DFT results

- MoRu3Co2 (P-6m2): DFT-LDA total magnetic moment per atom 0.37 μ_B/atom
- NbIrGa (P-62m): DFT (PBEsol) lowest optical phonon frequency at Γ (imaginary shown as negative) 94.06 cm⁻¹, ab-plane electron-phonon resistivity at room temperature 53.38 uOhm cm, c-axis electron-phonon resistivity at room temperature 31.23 uOhm cm, electron-phonon coupling constant λ 0.452, electron MFP at room temperature 5.745 nm
- PdSnSeS2 (C2/m): AK13 calculated smallest valence-to-conduction band gap at the same k-point 1.946 eV
- GeSiO4 (Cmmm), +2% (001) biaxial strain: r2SCAN meta-GGA distance from germanium to the furthest atom in its first coordination sphere 1.970 Å, strain along the (001) plane normal -1.040 %
- La2Rh4NiPdB2 (I4/mmm): DFT (PBEsol) density of states N(E) averaged over approximately E_F ± 0.2 eV 0.159 states/eV per atom
- Hf2ZrIr6Pt3 (C2/m): r2SCAN meta-GGA lattice parameter along the a axis 9.645 Å, b-axis lattice constant 5.639 Å, length of lattice vector c 6.864 Å, mass density 19.45 g/cm^3, mean nearest-neighbour distance 2.789 Å, cell angle beta (conventional cell) 91.04 degrees
- TaPt6Al (P4/mmm): AM05 ΔH_f -0.74 eV/atom
- In2TeS (Pmn2_1), +1% strain applied along the [001] axis: r2SCAN meta-GGA (remark: without LO-TO splitting) top zone-centre optical mode 301 cm⁻¹
- TlHSe (P-1): RPA@r²SCAN ΔH_f -0.10 eV/atom
- Lu2Te3 (P21/m): HSE06 hybrid DFT calculated bandgap 1.47 eV
- Sc2ZnGa (Fm-3m): MACE-MPA-0 (machine-learned potential) lowest optical phonon frequency at Γ (imaginary shown as negative) 107.4 cm⁻¹
- CsOsF6 (R-3m), shear strain of +3.6% between the [1-100] and [11-20] directions: r²SCAN+D3(BJ) total magnetic moment per atom 0.38 μ_B/atom
- SrMg4S5 (C2/m): r2SCAN meta-GGA Mg-site bond length averaged over the 6 nearest neighbours 2.658 Å
- Ta2RhAl3 (P6_3/mmc): PBEsol+DMFT maximum long-time d-shell magnetic moment in the paramagnetic phase 0.061 μB, largest equal-time local magnetic moment of any d shell 1.160 μB, quasiparticle mass enhancement 1.026
- NbMoS3Se (P3m1): rVV10 K_0 54 GPa
- Rb4Au4Se2TeS (Imm2): DFT-LDA ΔH_f -0.68 eV/atom